tetragonal CsNa<sub>2</sub>TaS<sub>4</sub> (I-42m)
functional: PET-MAD-S 1.6+D3(BJ) (machine-learned potential)
elastic constant C44: 6.79 GPa
Poisson's ratio (Hill average): 0.329
longitudinal speed of sound in a polycrystal: 3.297 km/s
transverse speed of sound in a polycrystal: 1.663 km/s
elastic Debye temperature: 181.1 K

Sr3Lu4O9 (R3)
functional: MACE-MPA-0 (machine-learned potential)
elastic constant C44: 43.34 GPa
highest zone-centre vibration of the computed cell: 638.3 cm⁻¹
Poisson's ratio (Hill average): 0.293
longitudinal speed of sound in a polycrystal: 5.109 km/s
transverse speed of sound in a polycrystal: 2.763 km/s
elastic Debye temperature: 368.4 K

tetragonal Ni<sub>8</sub>Al (I4/mmm)
functional: PET-OMat-S (machine-learned potential)
elastic constant C44: 124.4 GPa
Poisson's ratio (Hill average): 0.307
longitudinal speed of sound in a polycrystal: 6.113 km/s
transverse speed of sound in a polycrystal: 3.228 km/s
elastic Debye temperature: 483.7 K

BaZrPd2Sb2 (P-3m1)
functional: PET-OMAD-S (machine-learned potential)
elastic constant C44: 37.71 GPa
Poisson's ratio (Hill average): 0.298
longitudinal speed of sound in a polycrystal: 3.885 km/s
transverse speed of sound in a polycrystal: 2.082 km/s
elastic Debye temperature: 240.7 K